Computed values

At the optB88-vdW on rev-vdW-DF2 geometries level, an ordered monolayer of the carboxylic acid C7HF5O2 (R-COOH → RCOO* + ½ H2, R = pentafluorophenyl) on clean Cu(100) single-crystal surface (grafting density 2.63 molecules/nm², 1 per simulation cell) (remark: not checked against measurements; noisy by about 0.05 eV) shows a work function of the uncoated surface of 4.83 eV.
At the rev-vdW-DF2 level, an ordered monolayer of the phosphonic acid C8H19O3P (R-PO(OH)2 → RPO3H* + ½ H2, R = octyl) on clean Al(111) single-crystal surface (grafting density 4.84 molecules/nm², 1 per simulation cell) (remark: not checked against measurements) shows a work function of the uncoated surface of 4.32 eV.
At the BEEF-vdW on rev-vdW-DF2 geometries level, an ordered monolayer of the carboxylic acid C13H23F3O2 (R-COOH → RCOO* + ½ H2, R = 12,12,12-trifluorododecyl) on clean Ta(110) single-crystal surface (grafting density 3.26 molecules/nm², 1 per simulation cell) (remark: not checked against measurements) shows a work function of the uncoated surface of 5.00 eV.